In2Ga3AlAs6 (indium gallium aluminum arsenide) (Pmm2), neutral In_Ga (site 2 of 2), periodic cell with 48 atoms by HSE06 hybrid DFT => average outward displacement of the defect's nearest neighbors 0.136 Å, max. displacement of host atoms 0.141 Å